- Ru(0001), with a quarter layer of O in hcp hollows (2×2), band of the rock of CH3 bonded to N (the highest in wavenumber of 3 such; one mode per cell) at the reacting site after the step SiMe3(NMe2) → SiMe3* + NMe2*, 1.0 nm² cell: rev-vdW-DF2 (remark: such values missed their lab check in r2SCAN+rVV10; the product may have lower forms) vibrational frequency in the harmonic approximation 1170 cm-1
- bare Mo(110), band of the Al-O stretch of O bonded to Al, C and two Mo (mixed with the rock of CH3 bonded to C; skeletal bend at Mo bonded to Al, 10 Mo and O; the lower in wavenumber of 2 such; one mode per cell) at the reacting site after the step AlMe2(OiPr) → AlMe(OiPr)* + Me*, 1.1 nm² cell: rev-vdW-DF2 (remark: such values missed their lab check in r2SCAN+rVV10; the product may have lower forms) vibrational frequency in the harmonic approximation 413 cm-1
- Ir(111), with a quarter layer of O in fcc hollows (2×2), band of the C-C stretch of CH bonded to two C and Ir (mixed with the bend of CH bonded to two C and Ir; the lower in wavenumber of 2 such; one mode per cell) at the reacting site after the step RuCp2 → Ru(C5H5)* + C5H5*, 1.0 nm² cell: GGA-PBEsol (remark: such values missed their lab check in r2SCAN+rVV10; the product may have lower forms) vibrational frequency in the harmonic approximation 977 cm-1
- hydroxylated α-Al2O3(0001) surface with 15.3 bridging OH groups per nm², band of the bend of CH bonded to two C (the 3rd highest in wavenumber of 9 such; 2 modes per cell) at the reacting site after the step O-H* + SiPh(OMe)3 → O-SiPh(OMe)2* + MeOH, 1.4 nm² cell: GGA-PBEsol (remark: such values missed their lab check in r2SCAN+rVV10; the product may have lower forms) intensity-weighted mean harmonic frequency 1160 cm-1
- SiO2(101) (α-cristobalite, 4.9 single silanols/nm²), band of the umbrella of CH3 bonded to Si (3 modes per cell) at the reacting site before the step O-SiMe3* + SiCl4 → O-SiCl3* + SiMe3Cl (earlier: SiMe3(NMe2) binds at O-H and loses NMe2 as HNMe2), 1.6 nm² cell: HSE06-D3(BJ) (remark: such values missed their lab check in r2SCAN+rVV10) intensity-weighted mean harmonic frequency 1278 cm-1
- H-terminated Si(100)-(2×1) (one H per dimer atom), band of the C-C stretch of CH bonded to two C and Ru (mixed with the bend of CH bonded to two C and Ru; the 3rd highest in wavenumber of 3 such; 2 modes per cell) at the reacting site after the step Si-H* + Ru(EtCp)(dmpd) → Si-Ru(EtCp)* + Hdmpd (dmpd = 2,4-dimethylpentadienyl), 1.2 nm² cell: rev-vdW-DF2 (remark: the product may have lower forms) intensity-weighted mean harmonic frequency 1342 cm-1
- β-Si3N4(0001) with 6.0 NH2 and 6.0 NH per nm², band of the antisymmetric C-H stretch of CH3 bonded to N (the lower in wavenumber of 2 such; 2 modes per cell) at the reacting site before the step N-Hf(NH2)(NEtMe)2* + NH3 → N-Hf(NH2)2(NEtMe)* + HNEtMe (earlier: Hf(NEtMe)4 binds at N-H and loses NEtMe as HNEtMe, then NH3 replaces the grafted group's NEtMe with NH2, releasing HNEtMe), 1.5 nm² cell: r²SCAN+rVV10 (remark: such values missed their lab check in r2SCAN+rVV10) intensity-weighted mean harmonic frequency 2947 cm-1, anharmonic wavenumber estimated from a Morse potential 2812 cm-1, harmonic vibrational frequency upon H-to-D isotopic substitution 2180 cm-1
- zinc-blende AlAs, Be-for-Al substitution adjacent to an O-for-As substitution, charge 0, C3v symmetry, local vibrational mode: the 2nd highest of 7, 2-fold degenerate: PBEsol at r²SCAN's lattice harmonic mode frequency ω (64-site supercell, Brillouin zone sampled at one point) 468 cm-1
- amorphous InGaZnO4 slab bearing 6.9 OH per square nanometer of surface, loss peak (mostly the rock of CH3 bonded to C) in the infrared difference spectrum (after less before, reacting groups only, field normal to the surface, 20 cm-1 line width) of the step O-AlMe(OiPr)* + H2O → O-Al(OH)(OiPr)* + CH4 (earlier: AlMe2(OiPr) monomer binds at O-H and loses Me as CH4), 1.2 nm² cell: r²SCAN+rVV10 (remark: such values missed their lab check in r2SCAN+rVV10; one small patch, and a learned potential made the glass; the product may have lower forms) vibrational frequency in the harmonic approximation 1141 cm-1
- molybdenite (MoS2) (space group P6_3/mmc), N-for-S substitution adjacent to a W-for-Mo substitution, 2H polytype, at the measured lattice, charge 0, Cs symmetry, local vibrational mode: the highest of 3: r²SCAN vibrational frequency in the harmonic approximation 611 cm-1, harmonic vibrational frequency with the defect's ¹⁴N replaced by ¹⁵N 592 cm-1
- B1 MgO, N-for-O substitution adjacent to a Na-for-Mg substitution, charge +4, Cs symmetry, local vibrational mode: the highest of 3: RPBE at r²SCAN's lattice (remark: its lab check passed, but had no case like this) vibrational frequency in the harmonic approximation 922 cm-1
- H–Ge(111) (one Ge–H bond per surface Ge), band of the Ge-H stretch of GeH bonded to three Ge (the higher in wavenumber of 2 such; 2 modes per cell) at the reacting site after the step Ge-H* + SiMe3(NMe2) → Ge-SiMe3* + HNMe2, 1.2 nm² cell: rev-vdW-DF2 (remark: the product may have lower forms) intensity-weighted mean harmonic frequency 1973 cm-1
- HfO2 (space group Pca21), C on O's site next to Zr on Hf's site, charge -2, at a 4-fold site of O, C1 symmetry, local vibrational mode: the only one: PBEsol at r²SCAN's lattice (remark: its lab check passed, but had no case like this) vibrational frequency in the harmonic approximation 838 cm-1
- zinc-blende GaP (space group F-43m), Mg-for-Ga substitution adjacent to the H interstitial, charge 0, Cs symmetry, local vibrational mode: the 6th highest of 6, mostly of atoms other than the defect's H and Mg: r²SCAN (remark: the cell may be too small; may lie within the host's longitudinal optical band) vibrational frequency in the harmonic approximation 403 cm-1
- cubic GaAs, B-for-Ga substitution adjacent to a Mg-for-Ga substitution, charge -1, Cs symmetry, local vibrational mode: the 3rd highest of 6: HSE06 at r²SCAN's lattice harmonic mode frequency ω (64-site supercell, Brillouin zone sampled at one point) 483 cm-1
- hydroxylated monoclinic ZrO2(-111), with 4.5 bridging OH per nm², band of the O-H stretch of OH bonded to Hf and two Zr (one mode per cell) at the reacting site before the step O-HfCl3* + H2O → O-HfCl2(OH)* + HCl (earlier: HfCl4 binds at O-H and loses Cl as HCl), 1.3 nm² cell: GGA-PBEsol (remark: such values missed their lab check in r2SCAN+rVV10) vibrational frequency in the harmonic approximation 3617 cm-1
- cassiterite (SnO2), N-for-O substitution adjacent to the H interstitial, charge 0, Cs symmetry, local vibrational mode: the highest of 4, mainly a stretch of N-H: PBEsol at r²SCAN's lattice vibrational frequency in the harmonic approximation 3203 cm-1
- wurtzite AlN (space group P6_3mc), C-for-N substitution adjacent to a Ca-for-Al substitution, charge +4, C1 symmetry, local vibrational mode: the only one, mainly a stretch of N-C: RPBE at r²SCAN's lattice vibrational frequency in the harmonic approximation 2078 cm-1
- 2H-WS2 (space group P63/mmc), C on S's site next to a vacancy of S, 2H polytype, at the measured lattice, charge -1, Cs but nearly C3v symmetry, local vibrational mode: the 3rd highest of 3: HSE vibrational frequency in the harmonic approximation 557 cm-1
- wurtzite ZnO (space group P6_3mc), Li-for-Zn substitution, charge -1, C3v symmetry, local vibrational mode: the 2nd highest of 2, in a phonon gap: PBEsol at r²SCAN's lattice (remark: its lab check passed, but had no case like this) vibrational frequency in the harmonic approximation 336 cm-1
- α-GaN, Fe-for-Ga substitution adjacent to a Mg-for-Ga substitution, charge 0, Cs symmetry, local vibrational mode: the 2nd highest of 3, in a phonon gap: HSE06 at r²SCAN's lattice (remark: its lab check passed, but had no case like this) vibrational frequency in the harmonic approximation 372 cm-1
- clean Cu(111) surface, band of the S-C stretch of CH2 bonded to C and S (one mode per cell) at the reacting site after the step EtSH → SEt* + H* (EtSH dissociates at a bond to H), 0.9 nm² cell: rev-vdW-DF2 (remark: such values missed their lab check in r2SCAN+rVV10; the product may have lower forms) vibrational frequency in the harmonic approximation 583 cm-1
- bare (110) facet of InP, band of the symmetric N-C stretch of CH3 bonded to N (one mode per cell) at the reacting site after the step SiMe3(NMe2) → SiMe3* + NMe2*, 1.5 nm² cell: GGA-PBEsol (remark: the product may have lower forms) vibrational frequency in the harmonic approximation 958 cm-1
- hexagonal La2O3 (space group P-3m1), H interstitial adjacent to a native O interstitial, charge -1, at a 6-fold site of O, C2h symmetry, local vibrational mode: the 2nd highest of 5, an asymmetric O-H-O stretch: r²SCAN (remark: the structure may be metastable in r2SCAN) vibrational frequency in the harmonic approximation 1258 cm-1, harmonic mode frequency ω (70-site supercell, Brillouin zone sampled at one point) 1256 cm-1, harmonic wavenumber with deuterium substituted for the hydrogen atom of the defect 912 cm-1